[r2SCAN+rVV10] clean (100)-oriented TiN surface, reaction Mo(cht)(CO)3 → C10H7MoO3* + H* (by C-H scission, on the surface's metal atoms; Mo(cht)(CO)3 = tricarbonyl(cycloheptatriene)molybdenum) at a full inhibitor layer of butanal (bound by butanal → C4H7O* + ½ H2; 5.6 per nm²), cell footprint 1.78 nm²: transition-state Bader charge of the reacting C atom = -0.01 e, transition-state Bader charge of the reacting H atom = -0.35 e
[BEEF-vdW on rescaled rev-vdW-DF2 geometries] Ta substituting for one Mo atom at a depth of 1.1 Å in Si-terminated tetragonal MoSi₂(112) (remark: the same calculation in rev-vdW-DF2 missed its lab check on pure metals): substitutional energy of Ta at the Mo site (μ_Ta and μ_Mo from the pure solids) = 0.34 eV, segregation energy relative to the equivalent site 5.0 Å below the surface (negative if this site is favored) = -0.21 eV
[LAK on r2SCAN geometries] In-Ga-Zn oxide (amorphous, 2:1:2 metal atomic ratio), O atom (bonded to 2 In and 2 Zn; to 2 In, 1 Ga and 1 Zn without the defect; 2.80 Å from the defect) at an O vacancy holding one H (charge -1; as H on metal; the missing O was bonded to 2 Ga and 1 Zn; nearest metals Zn at 1.7 Å, Ga at 1.8 Å, Ga at 2.6 Å, Zn at 2.9 Å and In at 3.2 Å) (remark: such values missed their lab check; a learned potential made the glass; it may ionize in a larger cell; metals trap two of the electrons, and in HSE06 such forms are almost never as stable as charge +1; includes a lasting rearrangement of the glass): nuclear quadrupole coupling constant C_Q of ¹⁷O = 1.79 MHz
[PBEsol] cobalt (P6₃/mmc, no. 194), cleavage through a sheet of Re on Co sites in the (0001) plane, Γ_Re = 4.78 nm⁻² (1 per 4 primitive 2D cells), cell charge q = 0, cleaved between atomic planes spaced by 1.98 Å: tensile stress across the cleavage plane when rigidly opened by 0.25 Å = 30.6 GPa, tensile stress across the cleavage plane when rigidly opened by 0.45 Å = 37.7 GPa, tensile stress across the cleavage plane when rigidly opened by 0.54 Å = 38.4 GPa, tensile stress across the cleavage plane when rigidly opened by 0.65 Å = 37.5 GPa, tensile stress across the cleavage plane when rigidly opened by 0.9 Å = 32.3 GPa, tensile stress across the cleavage plane when rigidly opened by 1.4 Å = 19.0 GPa
[r2SCAN+rVV10] a shorted capacitor of tetragonal (P4mm) KNbO3 (001) between MoO2-ended SrMoO3(001) electrodes, 17 cation planes thick, ending in KO, cubic perovskite SrMoO3 strained to fit the film, abrupt single-domain model (remark: not checked against measurements; sensitive to the k-mesh; carriers spilled into the film in r2SCAN+rVV10, so barriers and fields reflect a pinned band edge, not the interface): electric displacement field at the center of the film = 31.2 μC/cm2
[r2SCAN+rVV10//rev-vdW-DF2] elementary step SiHOH* + * → OH* + SiH* on Mo(111) (remark: the same calculation in rev-vdW-DF2 missed its lab check): forward barrier E_a,fwd, referenced to the adsorbed reactant = 0.47 eV
[LAK on r2SCAN geometries] In-Ga-Zn oxide (amorphous, 1:2:1 metal atomic ratio), Zn atom (bonded to 4 O at 1.85 to 2.05 Å), defect-free, melt-quenched sample 4 (remark: such values missed their lab check; a learned potential made the glass; the sign means little, as η is near 1): ⁶⁷Zn C_Q = 23.3 MHz
[r2SCAN+rVV10] S in place of N at the 180° domain wall on (11-20) in wurtzite AlN, the armchair inversion boundary, charge +1, one defect per 107 Å² of wall (remark: not checked against measurements; uncorrected for its images' field, which can attract the wall): defect binding energy at the domain wall, where positive values favour binding = 0.041 eV, absolute domain-to-domain energy difference of the defect = 0.000 eV
[ωB97M-V/SMD//B3LYP-D4] the aqueous cleavage of the Si-N bond of Si(NH2)3-NHSiH3 (a cluster model of silicon nitride) by water (helped by acetic acid), 3 further explicit waters, etchant at 1 mol/L, associative path (remark: this method missed its lab check; ωB97M-V's Si-N barriers are far below those from measured etch rates): free energy of activation ΔG_act (25 °C, max. rise from reactants or any prior minimum) = 25.3 kJ/mol, decadic logarithm of the Eyring–Polanyi rate per bond in s⁻¹ at 25 °C with etchant at 1 mol dm⁻³ = 8.4, base-10 logarithm of the second-order rate constant per bond in L/(mol·s) from the Eyring equation at 25 °C and infinite dilution = 8.4
[r2SCAN-D4//PBE0-D3(BJ)] gas-phase reaction Ta(tBu)Cl4 → TaHCl4 + Me2C=CH2 (remark: not checked against measurements): ΔH_298K for the reaction = 86.2 kJ/mol
[r2SCAN] In-Ga-Zn oxide (amorphous, 2:1:1 metal atomic ratio), O atom (bonded to 2 In and 2 Zn at 1.95 to 2.30 Å), defect-free, melt-quenched sample 4 (remark: such values missed their lab check; a learned potential made the glass): nuclear quadrupole coupling constant C_Q of ¹⁷O = 2.37 MHz, η (EFG) = 0.48
[PBEsol on r2SCAN geometries] indium arsenide (F4̄3m, no. 216), coherent twin boundary on (111), ortho-twin, ε_∥ = −2% (biaxial): −eΔφ across the fault, going toward the cation face (φ = electrostatic potential) = 0.003 eV
[rev-vdW-DF2//r2SCAN+rVV10] InCl3 adsorbed on fluorinated monoclinic HfO2(-111), with 18.3 F per nm², coverage 0.76 per nm², intact (remark: not checked against measurements; partly dissociated, with a bond stretched by over 18%; counts from the monomer, though the vapour can be largely dimers; the surface is metastable, as it has a lower form; a bond of the surface opens): binding energy to the surface (negative if bound) = -0.78 eV
[PBEsol on r2SCAN+rVV10 geometries] a shorted capacitor of tetragonal (P4mm) BaTiO3 (001) between VO2-ended SrVO3(001) electrodes, 17 cation planes thick, ending in BaO, cubic perovskite SrVO3 strained to fit the film, abrupt single-domain model (remark: the same calculation in HSE06 missed its lab check; carriers spilled into the film in r2SCAN+rVV10, so barriers and fields reflect a pinned band edge, not the interface): n-type Schottky barrier with polarisation pointing away from the interface = 0.37 eV, electron SBH at the interface on the head side of the polarization vector = -0.17 eV, hole barrier height for polarization directed away from the interface = 1.44 eV, p-type Schottky barrier with polarisation pointing towards the interface = 1.98 eV
[PBEsol ΔSCF on HSE06 geometries] SiO2 on 4H-SiC(11-20), C atom (bonded to 1 O at 1.47 Å and 3 Si at 1.88 to 1.93 Å; 0.6 Å into the 4H-SiC from the interface) in a stack (remark: atoms' shifts narrowly missed their lab check; one small model of the interface): C 1s core-electron binding energy shift (ΔCEBE), with the 4H-SiC interior average set to zero = 1.59 eV, C 1s binding energy shift due to initial-state effects, relative to the average inside the 4H-SiC = 1.28 eV, total minus initial-state C 1s core-level shift (both relative to the mean line inside the 4H-SiC) = 0.31 eV
[r2SCAN] monoclinic (P21/c) Hf0.5Zr0.5O2 with Al on 3.12% of the cation sites and Ta on 3.12% of the cation sites, stress-free, one quasi-random Hf15Zr15AlTaO64 cell (remark: not checked against measurements): energy relative to the polar o-phase (Pca2_1) = -56.9 meV per formula unit
[unimolecular rate theory on ωB97M-V//PBE0-D3(BJ)] gaseous AlH(CH3)F, 10 Pa in 100 Pa of N2 (remark: this method missed its lab check on main-group rates): decadic logarithm of the maximum total rate coefficient for single-step unimolecular decomposition in s⁻¹ at 100 °C = -32.0, decadic logarithm of the maximum total rate coefficient for single-step unimolecular decomposition in s⁻¹ at 200 °C = -22.0, decadic logarithm of the maximum total rate coefficient for single-step unimolecular decomposition in s⁻¹ at 300 °C = -15.4, decadic logarithm of the maximum total rate coefficient for single-step unimolecular decomposition in s⁻¹ at 400 °C = -10.8, T at which k_uni,max = 0.01 s⁻¹ (upper bound, all one-step unimolecular decomposition channels) = 760 °C
[HSE06 ΔSCF on r2SCAN+rVV10 geometries] a-Al₂O₃ (7.2 OH/nm²), surface O atom (bonded to H and Al, and to Al of the adsorbate; 0.2 Å below the adsorbate-free surface's top heavy atom) beside reacted AlMe3 (split into C2H6Al (on O) and CH3 (on Al)), adsorbed at a surface density of 0.90 × 10¹⁴ per cm² (remark: its lab check passed, but had no case like this; one small patch, and a learned potential made the glass; the surface is metastable, as it has a lower form; other products may be lower): O 1s XPS peak position on a binding-energy scale zeroed at the adsorbate-free surface's vacuum level and calibrated with one measured line = 537.89 eV, E_B(O 1s) − E_B(substrate O 1s) = 1.90 eV
[r2SCAN+rVV10] methylated amorphous SiO₂ with 2.8 × 10¹⁴ Si-CH₃/cm² and 1.4 × 10¹⁴ OH/cm² (SiOCH model), reaction O-H* + PH2(tBu) → O-PH(tBu)* + H2 (PH2(tBu) = (tert-butyl)phosphine), cell footprint 1.45 nm² (remark: one patch of a glass that a learned potential made; the slab may have a lower form): product-state length of the newly formed P–O bond = 1.67 Å
[r2SCAN+rVV10//rev-vdW-DF2] reaction Rh(EtCp)(chd)* → Rh(cyclo[C(CHCH3)CHCHCHCH])(chd)* + H* on Rh(211), chd: 1,3-cyclohexadiene (remark: the same calculation in rev-vdW-DF2 missed its lab check; the slab's lower magnetic state isn't used): forward barrier E_a,fwd, referenced to the adsorbed reactant = 0.72 eV, apparent activation energy relative to the gas-phase reactant = -3.52 eV
[B2GP-PLYP-D3(BJ)//ωB97X-D3(BJ)] gas-phase dissociative electron attachment e⁻ + SiMe3(CH2tBu) → SiMe3 + CH2tBu⁻ (remark: not checked against measurements): thermochemical onset at 0 K = 3.66 eV
[r2SCAN+rVV10] one Na atom on free-standing monolayer 1H-MoS2 with two S vacancies, one in each face and as close as they can be, at 2% biaxial tension, where it lands: Bader charge of Na = 0.89 e, m_Hirshfeld(Na) = 0.00 μB, net spin moment = 1 μB, nearest-neighbor Na–Mo distance = 3.28 Å
[r2SCAN+rVV10] a-Si₃N₄ surface at coverages of 4.3 nm⁻² for NH₂ and 4.3 nm⁻² for NH, C atom (bonded to H, N and C; one of 2 alike) of intact adsorbed pyridine, adsorbed at a surface density of 0.86 × 10¹⁴ per cm² (remark: one small patch, and a learned potential made the glass; the surface is metastable, as it has a lower form): bond length d(C-H) = 1.08 Å, bond length d(C-N) = 1.34 Å, carbon–carbon bond length = 1.39 Å, height above the topmost non-hydrogen atom of the adsorbate-free surface = 0.2 Å
[PBEsol on r2SCAN+rVV10 geometries] Mg_Ti–V_O defect complex at the 180° (100) domain wall in tetragonal PbTiO₃, with a and b clamped to SrTiO3, charge 0, defect at (0.5, 0.5, 0.5) and (0.5, 0, 0.5) of the non-polar parent's cell, one defect per 65 Å² of wall (remark: not checked against measurements): defect binding energy at the domain wall, where positive values favour binding = 0.439 eV, absolute domain-to-domain energy difference of the defect = 0.001 eV
[ωB97M-V//ωB97X-D3(BJ)] gas-phase dissociative electron attachment e⁻ + SnH3(tBu) → SnH3⁻ + tBu (remark: not checked against measurements): thermochemical onset at 0 K = 0.63 eV
[B2GP-PLYP-D3(BJ)//ωB97X-D3(BJ)] gas-phase electron-impact dissociative ionization e + Hf(NH₂)₃ → Hf(NH₂)₂⁺ + NH₂ + 2e (remark: not checked against measurements): thermochemical onset at 0 K = 10.56 eV
[PBEsol (partly with r2SCAN force constants) + T-matrix and Boltzmann transport] 4H-SiC (P63mc), interstitial Al, 4H polytype, charge +3, no free-carrier scattering, averaged over directions (remark: the same calculation in r2SCAN missed its lab check on dopants that give free carriers; the defect's scattering is probably a little low): 300 K lattice thermal conductivity at a defect density of 1E17 cm-3 = 425 W m⁻¹ K⁻¹, 300 K lattice thermal conductivity at a defect density of 1E18 cm-3 = 419 W m⁻¹ K⁻¹, k_L (300 K, defect conc. 1e19 cm⁻³) = 379 W m⁻¹ K⁻¹, κ_latt(300 K) at a defect concentration of 1×10²⁰ cm⁻³ = 253 W m⁻¹ K⁻¹, 300 K lattice thermal conductivity at a defect density of 1E21 cm-3 = 118 W m⁻¹ K⁻¹
[HISS] single F-for-O substitution in an amorphous oxide with cation composition In:Ga:Zn = 1:1:2, former O site (originally 2 × Zn at 1.94/2.00 Å, 1 × In at 2.12 Å, 1 × Ga at 2.14 Å) (remark: a learned potential made the glass; not checked against measurements; one site in one model; includes a lasting rearrangement of the glass): (+1/-1) charge transition level below the CBM = -0.33 eV
[r2SCAN+rVV10] clean Cu(111), reaction HfCl4 → HfCl3* + Cl* at a full inhibitor layer of pivalic acid (bound by tBuCOOH → C5H9O2* + ½ H2; 3.4 per nm²), cell footprint 1.48 nm² (remark: not checked against measurements; the inhibitors move aside, over an unknown barrier): ΔE_rxn (separated reactants → adsorbed products) = -1.57 eV
[r2SCAN ΔSCF on r2SCAN+rVV10 geometries] clean a-InGaZnO₄ slab, surface In atom (bonded to 3 O; 0.9 Å below the adsorbate-free surface's top heavy atom) beside reacted AlMe2Cl (split into CH3AlCl (on O) and CH3 (on O)), adsorbed at a surface density of 0.86 × 10¹⁴ per cm² (remark: its lab check passed, but had no case like this; one small patch, and a learned potential made the glass; other products may be lower): E_B(In 3d5/2) − E_B(substrate In 3d5/2) = 0.57 eV, initial-state part of BE(In 3d5/2) − BE(substrate In 3d5/2) = 0.76 eV, In 3d5/2 XPS shift due to final-state effects, measured from the substrate's own peak = -0.19 eV
[PBEsol on HSE06 geometries] zinc-blende Si₀.₅Ge₀.₅, F at an interstitial site complexed with a Ge vacancy, an ordered alloy, charge -1, spin 1, about Cs symmetry, nucleus: Si with 4 Ge at 2.40 Å, 6.09 Å from the atom with the most spin, mean of 2 alike: net spin within the atom's Voronoi cell = 0.016 electrons
[DD-PBE0] V_O in a-In-Ga-O (In:Ga = 3:1), 180-atom supercell, sample 3, E_F at the CBM, referenced to ½O₂ (remark: a learned potential made the glass; not checked against measurements): formation energy of the most favorable site in the +2 charge state = 2.32 eV, formation energy of the most favorable site in the 0 charge state = 2.48 eV